Calculated properties

Formula & Space group & Functional & Result \\
\hline
Ce$_{2}$SnBr$_{8}$ (cerium tin bromide) & C2/m & r2SCAN+rVV10 & energy above hull 38 meV/atom; cohesive energy 3.96 eV/atom; density 4.89 g/cm³; formation energy with spin-orbit coupling -1.770 eV/atom \\
La$_{5}$Sb$_{4}$As & I4/mmm & r2SCAN+rVV10 & interband ε2 (3 eV) 11; interband ε2 (5 eV) 9.9 \\
CaNiF$_{4}$ (calcium nickel fluoride) & C2/c & r2SCAN+U & bulk over shear modulus 2.19; longitudinal sound speed 6.16 km/s; transverse sound speed 3.29 km/s; mean sound speed 3.67 km/s; Debye temperature 475 K; minimum lattice thermal conductivity 1.3 W/(m K) \\
MgMnO(AsO4) & P212121 & r2SCAN+U & electron density of states mass 1.2 m_e; effective density of conduction states at 300 K 3.2e+19 per cm³; distance to the next conduction band of its spin 0.00 eV; distance to the conduction bottom of the other spin 1.55 eV; hole mass 1.7 m_e; hole density of states mass 1.0 m_e \\
1T-ZrS2 & P-3m1 & r2SCAN+rVV10 & quadrupole coupling size (S) 0.148 MHz; highest NQR line (S) 0.074 MHz \\
C7H10ClN & Pca21 & r2SCAN+rVV10 & field gradient Vzz (N) 2.28 ×10²¹ V/m²; field gradient's asymmetry (N) 0.24; quadrupole coupling size (N) 1.13 MHz; highest NQR line (N) 0.912 MHz; field gradient Vzz (Cl) -4.16 ×10²¹ V/m²; field gradient's asymmetry (Cl) 0.21 \\
Sc6Mn2In & Immm & r²SCAN & largest spin moment within a sphere 3.32 μB \\
HfZn intermetallic & Cmcm & r²SCAN & mean Bader basin volume (Hf) 17.3 Å³; mean Bader basin volume (Zn) 18.9 Å³ \\
Nb$_{12}$VAl$_{3}$ intermetallic & Pmmm & r²SCAN & states at the Fermi level 1.05 per eV per atom \\
Dy-211 (BaDy$_{2}$CuO$_{5}$) & - & r2SCAN shifted to the HSE06 gap & refractive index at 589 nm (along a) 2.09; refractive index at 589 nm (along b) 2.08; refractive index at 589 nm (along c) 1.98 \\
HfZr$_{2}$Ga$_{9}$ intermetallic & P4/mmm & r²SCAN & plasma frequency 7.26 eV; rms Fermi velocity 9.78 ×10⁵ m/s; resistivity times mean free path 9.74 ×10⁻¹⁶ Ω m²; lowest plasma frequency 7.25 eV; highest plasma frequency 7.30 eV; resistivity times mean free path along best axis 9.70 ×10⁻¹⁶ Ω m² \\
K$_{2}$(N$_{3}$)Cl & P4/mbm & r2SCAN shifted to the HSE06 gap & refractive index at long wavelengths 1.68; electronic permittivity 2.83; refractive index at 589 nm 1.71; birefringence at long wavelengths 0.240; birefringence at 589 nm 0.266; Abbe number 31 \\
Sc$_{2}$MgRh$_{4}$Al intermetallic & P4/mmm & r²SCAN & reflectance (450 nm) 41 %; reflectance (550 nm) 43 %; reflectance (633 nm) 61 %; reflectance (650 nm) 62 % \\
Hf$_{2}$TaVGe$_{2}$ (hafnium tantalum vanadium germanide) & Immm & r²SCAN & field gradient Vzz (Ge) 2.05 ×10²¹ V/m²; field gradient's asymmetry (Ge) 0.02; quadrupole coupling size (Ge) 9.72 MHz; highest NQR line (Ge) 1.62 MHz \\
Zr$_{3}$Ir$_{2}$CuZnAl$_{2}$ & Amm2 & r²SCAN & quadrupole coupling size (Zn) 7.66 MHz; highest NQR line (Zn) 2.04 MHz; field gradient Vzz (Al) 1.47 ×10²¹ V/m²; field gradient's asymmetry (Al) 0.87; quadrupole coupling size (Al) 5.21 MHz; highest NQR line (Al) 1.41 MHz \\
Cr$_{2}$TiSe$_{4}$ (chromium titanium selenide) & C2/m & r²SCAN & nearest neighbours (Cr–Se) 2.50 Å; nearest neighbours (Ti–Se) 2.60 Å \\
ScMgRh$_{5}$P$_{2}$ (scandium magnesium rhodium phosphide) & P4/mmm & r²SCAN & energy of formation -0.8 eV/atom \\
FePdPt$_{4}$ intermetallic & P4/mmm & r²SCAN & site moments (Fe) 3.35 μB; site moments (Pd) 0.26 μB \\
ZrRhGa intermetallic & P6$_{3}$/mmc & r²SCAN & unscreened plasma energy of free electrons 4.77 eV; least unscreened plasma energy over polarisations 4.18 eV; lowest plasmon 16.67 eV; plasmonic quality −ε1/ε2 at 633 nm 0.09; sunlight absorbed by an opaque piece 40 %; daylight through a 10 nm film 27 % \\
K$_{2}$NiZr$_{2}$F$_{12}$·6H$_{2}$O & P2$_{1}$/c & HSE & theoretical least direct gap 6.57 eV \\
Li$_{3}$MoCl$_{6}$ (lithium molybdenum chloride) & P$\bar{3}$1c & r2SCAN+U & electron density of states mass 7.4 m_e; effective density of conduction states at 300 K 5e+20 per cm³; distance to the next conduction band of its spin 0.00 eV; distance to the conduction bottom of the other spin 0.34 eV; hole mass 3.8 m_e; hole density of states mass 8.4 m_e \\
ZnGaON & Pmc2$_{1}$ & r²SCAN & quadrupole coupling size (Ga) 45.7 MHz; highest NQR line (Ga) 23.1 MHz; field gradient Vzz (O) 3.66 ×10²¹ V/m²; field gradient's asymmetry (O) 0.65; quadrupole coupling size (O) 2.26 MHz; highest NQR line (O) 0.634 MHz \\
Sr$_{2}$TbRuO$_{6}$ (strontium terbium ruthenium oxide) & P2$_{1}$/c & r²SCAN & electron density of states mass 1.9 m_e; effective density of conduction states at 300 K 6.7e+19 per cm³; distance to the next conduction band of its spin 0.34 eV; hole mass 3.7 m_e; hole density of states mass 5.0 m_e; effective density of valence states at 300 K 2.8e+20 per cm³ \\
SrCuGaSi$_{2}$ (strontium copper gallium silicide) & I$\bar{4}$m2 & r²SCAN & energy of formation -0.3 eV/atom \\